Simulation summary

Formula	Space group	System	Method	Remark	Relaxation energy for electron capture in charge state +1 [eV]	Mean phonon energy Eph for capture of an electron by the +1 charge state [meV]
cubic boron monoarsenide	F4̄3m	Ir at the B position	DFT-HSE06	unreliable, as a larger cell changes the relaxation energy greatly	0.33	33